First-principles data

| Formula | Symmetry | Method | Average electron effective mass [m_e] | experiment |
|---|---|---|---|---|
| BaSeO4 | I41/a | r2SCAN meta-GGA | 0.54 | - |
| PrGdZn₂As₂O₂ | P4mm | r2SCAN meta-GGA | 0.27 | - |
| Rb4AuO4 | I4/m | r2SCAN meta-GGA | 9.50 | - |
| C6H10O3 | P32 | r2SCAN+rVV10 | 5.10 | - |
| Na₃TiP₃O₉N | P1 | r2SCAN+U | 48.00 | - |
| BaCdCoF₆ | P-31c | r2SCAN+U | 0.58 | - |
| Rb₂Ga₂P₂S₉ | Pmn2₁ | r2SCAN+rVV10 | 1.50 | - |
| Zn₃AsP | P2₁/m | r2SCAN meta-GGA | 0.19 | - |
| Sr7CaMn3Ti5O24 | Cm | r2SCAN+U | 0.54 | - |
| Y2H2BrCl3 | P3m1 | r2SCAN+rVV10 | 2.40 | - |
| RbK₂CdBr₅ | I4/mcm | r2SCAN+rVV10 | 0.48 | - |
| Bi₂WO₆ | Aea2 | r2SCAN meta-GGA | 1.70 | - |
| Y₄Se₇S | P1 | r2SCAN meta-GGA | 0.39 | - |
| BaSrCa2Cl8 | P2/m | r2SCAN+rVV10 | 0.67 | - |
| Al₂Se₃ | P2₁/c | r2SCAN+rVV10 | 0.58 | - |
| Ag₇AlF₁₂ | P-1 | r2SCAN meta-GGA | 3.90 | - |
| CaPtF₆ | P-31c | r2SCAN meta-GGA | 6.20 | - |
| NbSe₂ICl | P-1 | r2SCAN+rVV10 | 1.30 | - |
| Zn₃In₂O₆ | P2₁/m | r2SCAN meta-GGA | 0.21 | - |
| Ba₆Sn₂N | P2₁/c | r2SCAN meta-GGA | 0.34 | - |
| TiO₂ | C2/m | r2SCAN meta-GGA | 2.00 | TiO2 (anatase, I41/amd): electron mass 1 m_e (single crystal) |
| Na₂GdYO₄ | I-4m2 | r2SCAN meta-GGA | 0.46 | - |
| C₂₀H₂₂Cl₂N₂O₆PdS₂ | P-1 | r2SCAN+rVV10 | 7.70 | - |
| Fe₃O₂F₄ | Cmmm | r2SCAN+U | 20.00 | - |
| C₆H₁₄Ge₃N₂O₆ | P2₁2₁2 | r2SCAN+rVV10 | 0.96 | - |
| RbKAs₂P | Fmmm | r2SCAN+rVV10 | 0.53 | - |
| half-Heusler HfNiSn | - | r2SCAN meta-GGA | 0.56 | - |
| Sr₃TiGe₂O₉ | P-3m1 | r2SCAN meta-GGA | 0.89 | - |
| LaHP₂O₇·3H₂O | Aea2 | r2SCAN+rVV10 | 15.00 | - |
| KTlCu2Br4 | I222 | r2SCAN+rVV10 | 2.70 | - |
| Cs₂Li₂HfTe₄ | C222 | r2SCAN+rVV10 | 0.99 | - |
| Sr₂ZnH₆ | P-3m1 | r2SCAN meta-GGA | 0.38 | - |